pair of bare Mo(110) and, as its reference, amorphous SiO$_2$ with 4.1 OH/nm², initial uptake of diethylzinc after the inhibitor (dimethylamino)trimethylsilane (100 Pa; a full layer wherever it stays), precursor at 10 Pa by transition-state theory on rev-vdW-DF2//r²SCAN+rVV10 (no better than guessing on published processes) (remark: this method missed its lab check on sticking probabilities; first steps on ideal surfaces, not a film's selectivity; one patch of a glass that a learned potential made; the slab has a lower form; this approach missed its lab check on selectivity; uptake on Mo(110) may be too high; uptake on SiO2 may be too high) => log10 of the ratio of the uptake rate on Mo(110) to that on SiO$_2$ at 150 °C 14.4, log10 of the ratio of the uptake rate on Mo(110) to that on SiO$_2$ at 250 °C 12.6